Relaxed structures from a DFT study of interstitial Li in HfZrO4 (P21)

They can include metastable forms and reference structures, such as a clean host or a free molecule. Learned potentials proposed many of the starting structures, and made any amorphous part.

A periodic cell (Hf16LiO64Zr16, charge +1), relaxed in r2SCAN:
97
Lattice="-0.0046 0 10.5321 10.0993 0 5.2652 -0.0023 10.1551 5.266" pbc="T T T"
O 2.21 0.759 1.874
Zr 1.151 2.602 2.431
Zr 3.979 0.035 2.759
O 2.862 3.248 3.336
O 0.191 1.249 3.825
O 5.226 1.293 3.872
O 0.145 6.337 3.857
O 0.167 3.804 4.038
O 2.774 0.687 4.525
O 2.814 5.826 4.542
O 7.879 0.746 4.578
Hf 3.828 2.534 5.082
Hf 6.195 0.013 5.438
Hf 1.143 5.062 5.404
Hf 1.138 0.006 5.625
O 2.153 3.252 5.951
O 7.221 3.284 5.954
O 2.188 8.343 5.953
O 4.808 1.274 6.457
O 9.902 1.274 6.458
O 4.827 6.351 6.452
O 4.824 3.813 6.645
O 2.147 0.743 7.236
O 7.163 0.732 7.184
O 2.133 5.741 7.156
O 7.17 5.777 7.175
Zr 6.196 2.572 7.715
Zr 1.177 7.525 7.713
Zr 6.23 7.612 7.719
Zr 1.143 2.587 7.754
Zr 8.835 0.001 8.048
Zr 3.873 0.012 8.075
Zr 3.859 5.087 8.052
Zr 8.875 5.09 8.052
Li 1.464 10.067 8.496
O 7.912 3.248 8.603
O 2.865 3.27 8.613
O 7.913 8.323 8.619
O 2.814 8.428 8.577
O 0.165 1.274 9.134
O 5.226 1.285 9.125
O 0.128 6.344 9.112
O 5.193 6.369 9.118
O 0.167 3.82 9.323
O 5.215 3.829 9.316
O 5.222 8.904 9.313
O 0.211 8.91 9.368
O 2.845 0.747 9.83
O 7.897 0.743 9.833
O 7.859 5.836 9.816
O 2.781 5.898 9.78
Hf 8.903 2.543 10.348
Hf 3.832 7.652 10.341
Hf 3.849 2.548 10.354
Hf 8.898 7.616 10.368
Hf 6.22 0.005 10.689
Hf 1.14 5.103 10.682
Hf 6.185 5.097 10.685
O 2.177 3.315 11.214
O 7.237 3.294 11.221
O 7.252 8.394 11.25
O 2.187 8.371 11.281
O 4.858 1.289 11.717
O 9.877 6.342 11.71
O 4.81 6.37 11.706
O 9.849 1.291 11.769
O 4.845 3.822 11.917
O 9.885 3.82 11.918
O 4.853 8.896 11.924
O 9.956 8.897 11.993
O 2.12 5.773 12.442
O 7.168 5.795 12.437
O 7.17 0.708 12.462
Zr 6.22 2.573 12.982
Zr 1.165 7.599 13.033
Zr 6.199 7.625 12.991
Zr 3.838 5.086 13.315
Zr 8.866 5.083 13.317
Zr 8.868 0.015 13.36
O 7.92 3.249 13.874
O 2.869 8.339 13.878
O 7.92 8.331 13.873
O 5.198 6.351 14.375
O 5.205 3.813 14.582
O 0.159 8.883 14.626
O 5.231 8.894 14.59
O 7.859 5.835 15.085
Hf 8.904 2.544 15.632
Hf 3.849 7.617 15.615
Hf 8.915 7.63 15.619
Hf 6.187 5.08 15.941
Hf 1.163 10.151 15.946
O 7.249 8.369 16.497
O 9.875 6.363 16.986
O 9.873 3.829 17.175
O 4.867 8.889 17.185
O 9.901 8.89 17.251

A periodic cell (Hf16LiO64Zr16, atomic moments summing to 0.7 μB), relaxed in r2SCAN with forces of up to 0.15 eV/Å left:
97
Lattice="-0.0046 0 10.5321 10.0993 0 5.2652 -0.0023 10.1551 5.266" pbc="T T T"
O 2.148 0.686 1.94
Zr 1.197 2.536 2.482
Zr 3.866 0.002 2.821
O 2.902 3.229 3.363
O 0.18 6.342 3.845
O 0.189 1.276 3.891
O 5.238 1.258 3.885
O 0.2 3.815 4.077
O 2.846 0.732 4.584
O 7.911 0.703 4.574
O 2.828 5.812 4.579
Hf 3.882 2.528 5.122
Hf 1.158 5.075 5.461
O 2.211 3.276 5.984
O 7.258 3.28 5.995
O 2.159 8.347 5.973
O 4.855 1.269 6.488
O 9.903 1.257 6.491
O 4.836 6.348 6.488
O 4.871 3.806 6.689
O 2.137 0.692 7.195
O 7.208 0.722 7.185
O 2.157 5.772 7.203
O 7.19 5.781 7.202
Zr 6.203 7.616 7.726
Zr 1.189 2.538 7.752
Zr 6.228 2.547 7.754
Zr 1.168 7.593 7.761
Zr 8.909 5.059 8.043
Zr 3.838 0.022 8.087
Zr 8.904 0.06 8.1
Zr 3.868 5.075 8.091
O 2.91 3.222 8.622
O 7.954 3.225 8.621
O 2.889 8.327 8.626
O 7.93 8.342 8.571
O 0.181 1.254 9.144
O 5.229 1.264 9.145
O 0.289 6.283 9.216
O 5.236 6.348 9.152
O 0.156 8.884 9.327
O 5.256 8.878 9.334
O 0.206 3.763 9.366
O 5.265 3.817 9.361
O 2.831 0.734 9.849
O 7.893 5.819 9.796
O 7.888 0.773 9.85
O 2.881 5.787 9.86
Hf 8.932 7.614 10.194
Hf 3.89 2.544 10.381
Hf 8.93 2.565 10.388
Hf 3.862 7.61 10.351
Hf 1.174 5.062 10.721
Hf 6.239 5.109 10.741
Hf 1.155 10.144 10.698
Hf 6.231 10.139 10.715
O 2.18 8.338 11.223
O 2.218 3.256 11.261
O 7.278 3.338 11.275
O 7.269 8.312 11.253
O 4.85 1.272 11.746
O 9.898 1.271 11.739
O 9.867 6.361 11.715
O 4.832 6.357 11.764
O 9.942 3.8 11.946
O 4.829 8.903 11.923
O 9.836 8.857 11.945
O 4.881 3.82 11.954
O 7.198 0.714 12.453
O 2.151 5.772 12.469
O 7.241 5.901 12.479
Li 8.561 7.502 12.576
Zr 6.227 2.542 13.021
Zr 1.183 7.622 12.975
Zr 6.077 7.636 13.039
Zr 8.922 0.031 13.306
Zr 8.938 5.042 13.39
Zr 3.842 5.059 13.353
O 7.928 3.206 13.914
O 2.887 8.307 13.872
O 7.825 8.401 13.913
O 5.203 6.335 14.43
O 5.242 3.799 14.619
O 0.209 8.893 14.559
O 5.183 8.893 14.623
O 7.895 5.8 15.14
Hf 8.915 2.514 15.645
Hf 8.907 7.577 15.611
Hf 3.83 7.608 15.657
Hf 6.216 5.068 15.987
Hf 1.157 10.142 15.988
Hf 6.218 10.142 15.976
O 7.229 8.346 16.501
O 9.886 6.337 17.021
O 9.926 3.787 17.214
O 4.842 8.885 17.207
O 9.9 8.883 17.189

A periodic cell (Hf16LiO64Zr16, charge -1), relaxed in r2SCAN with forces of up to 0.32 eV/Å left:
97
Lattice="-0.0046 0 10.5321 10.0993 0 5.2652 -0.0023 10.1551 5.266" pbc="T T T"
O 2.113 0.723 1.913
Zr 1.163 2.513 2.454
Zr 3.845 0.007 2.776
O 2.853 3.292 3.285
Li 1.413 5.098 3.381
O 0.083 6.43 3.711
O 5.212 1.267 3.841
O 0.147 1.304 3.861
O 0.218 3.883 4.094
O 2.826 0.754 4.528
O 2.775 5.691 4.527
O 7.853 0.755 4.558
Hf 3.88 2.52 5.048
Hf 1.161 0.042 5.438
O 2.173 3.096 5.909
Hf 1.26 4.951 5.872
O 2.133 8.509 5.915
O 7.224 3.299 5.983
O 4.822 1.261 6.447
O 4.934 6.338 6.399
O 9.844 1.304 6.48
O 4.816 3.8 6.611
O 2.462 6.273 6.949
O 2.119 0.616 7.201
O 7.162 0.71 7.175
O 7.194 5.788 7.168
Zr 6.165 2.547 7.725
Zr 1.171 2.62 7.744
Zr 6.184 7.6 7.723
Zr 1.145 7.748 7.699
Zr 3.699 4.979 8.043
Zr 8.845 5.083 8.04
Zr 8.861 0.039 8.067
O 2.984 3.087 8.595
O 7.922 3.234 8.588
O 7.899 8.347 8.607
O 2.837 8.399 8.629
O 5.223 1.232 9.123
O 0.124 1.311 9.146
O 5.183 6.343 9.11
O 0.196 6.393 9.089
O 5.242 3.8 9.3
O 0.154 8.941 9.312
O 5.204 8.891 9.328
O 0.098 3.831 9.378
O 2.822 0.726 9.832
O 7.865 0.724 9.828
O 2.805 5.802 9.787
O 7.874 5.822 9.827
Hf 8.92 2.571 10.343
Hf 3.846 7.612 10.319
Hf 8.91 7.612 10.318
Hf 3.865 2.508 10.357
Hf 1.109 0.068 10.664
Hf 1.132 5.087 10.665
Hf 6.195 5.078 10.665
Hf 6.191 10.137 10.696
O 2.164 3.264 11.181
O 7.195 3.258 11.193
O 2.16 8.349 11.191
O 7.223 8.34 11.214
O 4.826 1.239 11.72
O 9.881 1.285 11.726
O 4.825 6.343 11.701
O 9.925 6.358 11.762
O 4.847 3.796 11.899
O 9.75 3.763 11.893
O 4.835 8.869 11.932
O 9.846 8.928 11.894
O 7.171 0.695 12.442
O 2.151 5.79 12.429
O 7.175 5.777 12.439
Zr 1.129 7.703 12.947
Zr 6.232 2.533 12.962
Zr 6.2 7.618 12.998
Zr 8.887 0.039 13.314
Zr 3.937 5.087 13.279
Zr 8.915 5.099 13.329
Zr 3.819 10.121 13.354
O 7.89 3.251 13.877
O 2.855 8.255 13.876
O 7.901 8.343 13.859
O 5.192 6.33 14.367
O 5.235 3.806 14.546
O 5.173 8.839 14.629
O 0.157 8.932 14.564
O 7.878 5.844 15.072
Hf 8.867 2.544 15.63
Hf 8.906 7.642 15.605
Hf 3.715 7.506 15.707
Hf 6.204 5.081 15.932
Hf 6.181 10.109 15.945
O 7.228 8.348 16.491
O 9.888 6.364 16.928
O 9.925 3.836 17.237
O 4.816 8.851 17.222
O 9.859 8.916 17.161

A periodic cell (Hf16LiO64Zr16, charge +1), relaxed in r2SCAN with forces of up to 0.11 eV/Å left:
97
Lattice="-0.0046 0 10.5321 10.0993 0 5.2652 -0.0023 10.1551 5.266" pbc="T T T"
O 2.221 0.805 1.957
Zr 1.058 2.57 2.506
O 2.831 3.289 3.389
O 5.181 1.278 3.804
O 0.166 1.268 3.879
O 0.19 6.357 3.882
O 0.177 3.824 4.078
O 2.852 0.718 4.581
O 7.887 0.768 4.552
O 2.859 5.845 4.583
Hf 3.87 2.532 5.115
Hf 1.183 5.082 5.444
O 7.258 3.279 5.95
O 2.188 3.28 5.966
O 2.251 8.43 6.015
O 4.872 1.264 6.438
O 9.913 1.284 6.484
O 4.865 6.355 6.475
O 4.868 3.81 6.659
O 2.16 0.717 7.187
O 7.22 0.7 7.179
O 2.166 5.803 7.184
O 7.211 5.78 7.189
Zr 1.161 2.547 7.722
Zr 6.264 2.549 7.7
Zr 1.173 7.623 7.744
Zr 6.267 7.617 7.745
Zr 3.89 5.121 8.043
Zr 8.913 5.108 8.08
Zr 3.858 10.058 8.086
O 7.966 3.237 8.597
O 2.888 3.275 8.562
O 2.9 8.273 8.64
O 7.965 8.328 8.625
O 0.182 1.275 9.141
O 5.232 1.272 9.079
O 5.249 6.355 9.145
O 0.212 6.347 9.154
O 0.225 3.809 9.338
O 5.286 3.827 9.289
O 0.207 8.886 9.344
O 5.254 8.877 9.351
O 2.848 0.749 9.785
O 7.885 0.745 9.834
O 2.883 5.783 9.847
O 7.898 5.825 9.841
Hf 3.9 2.543 10.175
Hf 8.913 2.539 10.373
Hf 3.89 7.596 10.394
Hf 8.948 7.632 10.378
Hf 1.201 0.033 10.722
Hf 6.216 0.009 10.71
Hf 1.205 5.068 10.715
Hf 6.229 5.08 10.714
Hf 1.179 10.152 10.714
Hf 6.234 10.151 10.694
O 7.236 3.275 11.227
O 7.272 8.368 11.245
O 2.257 3.218 11.273
O 2.217 8.357 11.253
O 4.82 1.289 11.696
O 9.898 1.275 11.739
O 9.915 6.363 11.748
O 4.865 6.339 11.76
O 9.907 3.82 11.935
O 4.886 8.872 11.939
O 9.939 8.904 11.943
O 4.839 3.783 11.963
O 7.207 0.706 12.458
O 2.168 5.781 12.462
O 7.218 5.778 12.46
Li 3.56 2.432 12.568
Zr 6.294 2.539 13.011
Zr 1.189 7.623 13.014
Zr 6.255 7.625 13.01
Zr 8.93 0.005 13.338
Zr 8.937 5.106 13.347
Zr 3.864 10.136 13.298
Zr 8.902 10.146 13.344
Zr 3.88 5.135 13.366
O 7.972 3.259 13.876
O 2.909 8.307 13.887
O 7.962 8.309 13.886
O 5.254 6.364 14.42
O 5.234 3.811 14.599
O 0.22 8.905 14.621
O 5.254 8.899 14.607
O 7.915 5.814 15.109
Hf 8.938 2.546 15.623
Hf 3.89 7.637 15.645
Hf 8.942 7.614 15.652
Hf 6.224 5.08 15.961
O 7.267 8.365 16.508
O 9.922 6.348 17.013
O 9.906 3.829 17.187
O 4.9 8.878 17.215
O 9.929 8.887 17.218

A periodic cell (Hf32LiO128Zr32, charge +1), relaxed in r2SCAN:
193
Lattice="10.1016 -10.1551 -0.0009 -10.1016 -10.1551 0.0009 -10.097 0 -10.5312" pbc="T T T"
Hf -13.984 -15.228 -10.352
Hf -9.059 -15.203 -10.384
Hf -19.046 -10.155 -10.353
Hf -13.969 -10.161 -10.354
Hf -8.93 -10.15 -10.353
Hf -3.875 -10.145 -10.353
Hf -13.93 -5.083 -10.354
Hf -8.934 -5.072 -10.351
O -7.847 -16.948 -9.867
Li -6.565 -15.347 -9.928
O -7.897 -11.954 -9.821
O -2.855 -11.957 -9.826
O -12.953 -11.946 -9.818
O -12.963 -6.871 -9.822
O -7.909 -6.873 -9.824
O -2.852 -6.875 -9.824
O -7.902 -1.786 -9.82
O -5.292 -13.987 -9.346
O -10.311 -13.942 -9.308
O -15.334 -8.887 -9.332
O -10.299 -8.879 -9.327
O -5.247 -8.882 -9.323
O -0.186 -8.865 -9.327
O -10.308 -3.797 -9.322
O -5.25 -3.8 -9.32
O -10.279 -16.486 -9.134
O -5.273 -16.476 -9.087
O -15.335 -11.419 -9.119
O -10.274 -11.421 -9.119
O -5.233 -11.425 -9.131
O -0.181 -11.408 -9.124
O -10.295 -6.34 -9.12
O -5.234 -6.342 -9.117
O -7.918 -19.549 -8.63
O -7.89 -14.576 -8.643
O -13.001 -14.525 -8.597
O -2.911 -14.522 -8.596
O -12.994 -9.434 -8.603
O -7.947 -9.449 -8.601
O -2.89 -9.444 -8.607
O -7.953 -4.367 -8.6
Zr -8.905 -17.737 -8.067
Zr -8.9 -12.69 -8.059
Zr -3.862 -12.678 -8.063
Zr -13.984 -7.601 -8.055
Zr -8.922 -7.604 -8.059
Zr -3.872 -7.603 -8.056
Zr -8.922 -2.531 -8.056
Zr -13.977 -12.685 -8.048
Zr -11.299 -15.219 -7.712
Zr -16.336 -10.148 -7.724
Zr -11.287 -10.146 -7.73
Zr -6.236 -10.141 -7.728
Zr -1.18 -10.132 -7.728
Zr -11.288 -5.065 -7.718
Zr -6.241 -5.066 -7.726
Zr -6.22 -15.21 -7.53
O -12.259 -11.986 -7.183
O -7.193 -12.005 -7.179
O -2.167 -11.981 -7.185
O -12.279 -6.901 -7.178
O -7.211 -6.909 -7.185
O -2.157 -6.905 -7.184
O -7.216 -1.821 -7.182
O -7.22 -17.048 -7.139
O -9.907 -13.964 -6.663
O -14.98 -8.874 -6.664
O -9.927 -8.88 -6.666
O -4.87 -8.879 -6.667
O 0.195 -8.867 -6.676
O -9.926 -3.8 -6.66
O -4.874 -3.803 -6.66
O -4.842 -13.939 -6.612
O -9.909 -16.493 -6.459
O -14.96 -11.416 -6.458
O -9.896 -11.423 -6.467
O -4.852 -11.408 -6.463
O 0.187 -11.412 -6.461
O -9.918 -6.339 -6.464
O -4.86 -6.34 -6.455
O -4.865 -16.493 -6.415
O -12.307 -9.414 -5.96
O -7.254 -9.419 -5.965
O -2.194 -9.409 -5.963
O 2.847 -9.419 -5.959
O -7.26 -4.33 -5.961
O -2.198 -4.334 -5.956
O -7.265 -14.463 -5.912
O -2.198 -14.493 -5.949
Hf -6.235 -17.79 -5.397
Hf -11.275 -12.683 -5.434
Hf -6.211 -12.654 -5.398
Hf -1.179 -12.686 -5.427
Hf -11.284 -7.613 -5.431
Hf -6.23 -7.617 -5.435
Hf -1.174 -7.612 -5.432
Hf -6.229 -2.533 -5.429
Hf -8.956 -15.233 -5.066
Hf -3.862 -15.225 -5.054
Hf -13.977 -10.158 -5.087
Hf 1.169 -10.15 -5.09
Hf -8.936 -10.148 -5.095
Hf -3.871 -10.143 -5.095
Hf -8.938 -5.071 -5.095
Hf -3.88 -5.075 -5.091
O 2.195 -11.951 -4.557
O -7.896 -11.938 -4.55
O -2.853 -11.949 -4.554
O -7.903 -6.868 -4.568
O -2.851 -6.876 -4.559
O -2.85 -1.8 -4.559
O -2.848 -17.023 -4.546
O 2.195 -6.869 -4.547
O -0.205 -13.953 -4.057
O -10.304 -8.878 -4.065
O -5.248 -8.881 -4.068
O -0.198 -8.876 -4.063
O 4.856 -8.887 -4.054
O -5.255 -3.808 -4.063
O -0.209 -3.799 -4.058
O -5.257 -13.953 -4.041
O -0.188 -16.494 -3.861
O -10.284 -11.42 -3.862
O -5.23 -11.416 -3.861
O -0.185 -11.416 -3.855
O 4.866 -11.424 -3.855
O -5.229 -6.344 -3.851
O -0.189 -6.34 -3.854
O -5.237 -16.499 -3.836
O -2.897 -19.604 -3.335
O -7.962 -14.531 -3.323
O -2.904 -14.516 -3.322
O 2.145 -14.522 -3.342
O -7.951 -9.446 -3.344
O -2.893 -9.436 -3.341
O 2.156 -9.438 -3.341
O -2.904 -4.375 -3.33
Zr -3.875 -17.762 -2.782
Zr -8.921 -12.686 -2.788
Zr -3.877 -12.677 -2.778
Zr 1.179 -12.678 -2.797
Zr -8.926 -7.609 -2.806
Zr -3.869 -7.609 -2.794
Zr 1.181 -7.604 -2.784
Zr -3.873 -2.533 -2.793
Zr -1.199 -15.225 -2.472
Zr -6.244 -10.159 -2.485
Zr -11.288 -10.148 -2.47
Zr -1.185 -10.14 -2.464
Zr 3.864 -10.137 -2.466
Zr -6.248 -5.076 -2.49
Zr -1.187 -5.063 -2.463
Zr -6.244 -15.22 -2.447
O -2.168 -17.062 -1.915
O -7.206 -11.996 -1.922
O -2.167 -11.975 -1.909
O 2.889 -11.971 -1.919
O -7.212 -6.93 -1.941
O -2.182 -6.89 -1.901
O 2.887 -6.91 -1.91
O -2.159 -1.834 -1.918
O -4.873 -13.957 -1.387
O 0.152 -13.953 -1.399
O -9.925 -8.881 -1.399
O -4.878 -8.894 -1.415
O 0.172 -8.878 -1.396
O 5.227 -8.879 -1.391
O -4.897 -3.806 -1.399
O 0.173 -3.8 -1.393
O -4.864 -16.496 -1.183
O 0.171 -16.5 -1.202
O -9.907 -11.416 -1.196
O -4.862 -11.42 -1.192
O 0.192 -11.418 -1.193
O 5.251 -11.408 -1.2
O 0.181 -6.339 -1.191
O -4.909 -6.337 -1.148
O -2.203 -14.49 -0.685
O 2.78 -14.462 -0.728
O -7.264 -9.443 -0.711
O -2.209 -9.407 -0.697
O 2.846 -9.417 -0.692
O 7.898 -9.417 -0.696
O -2.199 -4.324 -0.694
O 2.84 -4.333 -0.685
Hf -1.196 -17.781 -0.169
Hf -6.231 -12.691 -0.157
Hf -1.191 -12.673 -0.164
Hf 3.882 -12.644 -0.184
Hf -6.239 -7.708 -0.192
Hf -1.176 -7.614 -0.16
Hf 3.869 -7.61 -0.157
Hf -1.171 -2.524 -0.164

A periodic cell (Hf32LiO128Zr32, charge -1), relaxed in r2SCAN with forces of up to 0.11 eV/Å left:
193
Lattice="10.1016 -10.1551 -0.0009 -10.1016 -10.1551 0.0009 -10.097 0 -10.5312" pbc="T T T"
Hf -13.976 -15.22 -10.359
Hf -8.919 -15.242 -10.361
Hf -14.033 -10.207 -10.405
Hf -8.903 -10.179 -10.378
Hf -19.025 -10.146 -10.361
Hf -3.882 -10.133 -10.361
Hf -14 -5.123 -10.286
Hf -8.934 -5.074 -10.347
O -7.952 -17.097 -9.864
O -13.03 -12.12 -9.938
O -7.885 -11.969 -9.832
O -2.841 -11.918 -9.837
O -7.905 -6.864 -9.82
O -2.854 -6.879 -9.834
O -7.912 -1.802 -9.84
O -12.944 -6.95 -9.721
O -10.218 -8.903 -9.38
O -10.298 -13.968 -9.335
O -5.221 -13.912 -9.316
O -15.327 -8.861 -9.316
O -5.248 -8.866 -9.329
O -0.203 -8.878 -9.333
O -10.285 -3.778 -9.331
O -5.259 -3.818 -9.336
O -5.416 -16.405 -9.238
O -15.388 -11.454 -9.175
O -10.283 -11.438 -9.173
O -10.303 -16.494 -9.134
O -5.227 -11.395 -9.132
O -0.186 -11.407 -9.13
O -10.311 -6.327 -9.107
O -5.232 -6.339 -9.124
O -7.942 -19.613 -8.596
O -13.007 -14.549 -8.595
O -7.957 -14.532 -8.611
O -2.873 -14.465 -8.625
O -13.092 -9.944 -8.615
O -7.942 -9.462 -8.597
O -2.897 -9.434 -8.61
O -7.948 -4.364 -8.599
Zr -8.951 -17.759 -8.076
Zr -13.933 -12.661 -8.094
Zr -8.926 -12.68 -8.069
Zr -3.854 -12.647 -8.064
Zr -8.946 -7.603 -8.057
Zr -3.869 -7.595 -8.063
Zr -8.924 -2.512 -8.075
Li -5.741 -17.727 -8.031
Zr -13.382 -8.028 -7.918
Zr -11.23 -10.118 -7.753
Zr -11.289 -15.213 -7.728
Zr -6.218 -15.153 -7.721
Zr -16.34 -10.208 -7.738
Zr -6.239 -10.135 -7.726
Zr -1.183 -10.127 -7.734
Zr -6.229 -5.062 -7.735
Zr -11.283 -4.986 -7.693
O -7.238 -17.079 -7.203
O -12.236 -12.044 -7.178
O -7.2 -11.993 -7.199
O -2.141 -11.949 -7.189
O -7.208 -6.916 -7.193
O -2.154 -6.908 -7.186
O -7.204 -1.861 -7.185
O -12.347 -6.574 -6.952
O -9.923 -13.951 -6.667
O -4.853 -13.925 -6.679
O -15.037 -8.853 -6.694
O -4.864 -8.867 -6.668
O 0.174 -8.864 -6.665
O -4.856 -3.79 -6.677
O -9.841 -8.87 -6.577
O -9.897 -3.768 -6.645
O -9.911 -16.484 -6.461
O -14.951 -11.415 -6.476
O -9.895 -11.41 -6.454
O -4.849 -11.401 -6.465
O 0.211 -11.39 -6.473
O -9.876 -6.315 -6.484
O -4.853 -6.332 -6.465
O -5.009 -16.443 -6.392
O -12.444 -9.245 -6.057
O -7.28 -14.455 -5.968
O -2.203 -9.397 -5.96
O 2.844 -9.428 -5.957
O -7.233 -4.344 -5.952
O -2.209 -14.36 -5.941
O -7.226 -9.431 -5.94
O -2.19 -4.355 -5.947
Hf -11.233 -7.573 -5.451
Hf -6.253 -17.756 -5.371
Hf -11.28 -12.683 -5.439
Hf -6.221 -12.682 -5.435
Hf -1.161 -12.641 -5.418
Hf -6.231 -7.608 -5.443
Hf -1.173 -7.6 -5.428
Hf -6.217 -2.539 -5.435
Hf -3.846 -15.269 -5.14
Hf -8.944 -15.208 -5.092
Hf -14.019 -10.13 -5.097
Hf -8.929 -10.146 -5.081
Hf -3.881 -10.135 -5.094
Hf 1.176 -10.139 -5.092
Hf -8.916 -5.059 -5.089
Hf -3.88 -5.067 -5.1
O 2.203 -11.952 -4.566
O -7.894 -11.949 -4.553
O -2.842 -11.909 -4.556
O -7.904 -6.875 -4.564
O -2.852 -6.866 -4.555
O 2.179 -6.85 -4.557
O -2.848 -1.758 -4.571
O -2.834 -17.027 -4.508
O -5.233 -13.974 -4.095
O -0.187 -13.939 -4.059
O -5.25 -8.872 -4.066
O -0.198 -8.868 -4.064
O 4.847 -8.876 -4.052
O -5.242 -3.792 -4.062
O -0.203 -3.796 -4.058
O -10.328 -8.874 -4.044
O -0.178 -16.483 -3.876
O -10.285 -11.41 -3.857
O -5.236 -11.424 -3.874
O -0.175 -11.4 -3.858
O 4.863 -11.413 -3.867
O -5.236 -6.334 -3.869
O -5.226 -16.51 -3.82
O -0.196 -6.333 -3.85
O -2.904 -19.611 -3.355
O -7.947 -14.521 -3.34
O -2.896 -14.525 -3.348
O 2.169 -14.518 -3.34
O -7.957 -9.432 -3.335
O -2.898 -9.435 -3.333
O 2.16 -9.429 -3.338
O -2.899 -4.359 -3.339
Zr -3.855 -17.757 -2.78
Zr -8.933 -12.685 -2.797
Zr -3.867 -12.698 -2.819
Zr 1.182 -12.675 -2.798
Zr -8.927 -7.599 -2.796
Zr -3.869 -7.599 -2.8
Zr 1.163 -7.597 -2.783
Zr -3.868 -2.522 -2.796
Zr -6.234 -15.226 -2.474
Zr -1.19 -15.215 -2.473
Zr -6.251 -10.153 -2.483
Zr -11.292 -10.136 -2.467
Zr -1.197 -10.142 -2.459
Zr 3.865 -10.138 -2.461
Zr -6.22 -5.059 -2.464
Zr -1.203 -5.069 -2.444
O -2.147 -17.062 -1.916
O -7.228 -11.992 -1.926
O -2.152 -11.993 -1.943
O 2.895 -11.977 -1.92
O -7.204 -6.896 -1.933
O -2.16 -6.921 -1.89
O 2.887 -6.91 -1.92
O -2.158 -1.839 -1.927
O -4.878 -13.968 -1.414
O 0.185 -13.96 -1.403
O -9.919 -8.879 -1.395
O -4.888 -8.889 -1.419
O 0.168 -8.885 -1.413
O 5.227 -8.88 -1.395
O -4.867 -3.805 -1.39
O 0.165 -3.805 -1.399
O -4.86 -16.496 -1.181
O 0.197 -16.493 -1.214
O -9.919 -11.416 -1.194
O -4.882 -11.441 -1.241
O 0.201 -11.421 -1.222
O 5.252 -11.413 -1.204
O -4.814 -6.35 -1.225
O 0.195 -6.343 -1.185
O -2.187 -14.526 -0.706
O 2.853 -14.493 -0.696
O -7.248 -9.434 -0.704
O -2.217 -9.434 -0.661
O 2.855 -9.406 -0.698
O 7.891 -9.399 -0.71
O -2.221 -4.361 -0.678
O 2.835 -4.348 -0.699
Hf -1.176 -17.758 -0.173
Hf -6.241 -12.712 -0.179
Hf -1.173 -12.703 -0.177
Hf 3.892 -12.689 -0.173
Hf -6.213 -7.599 -0.208
Hf 3.869 -7.601 -0.159
Hf -1.19 -2.54 -0.167
Hf -1.168 -7.62 -0.14
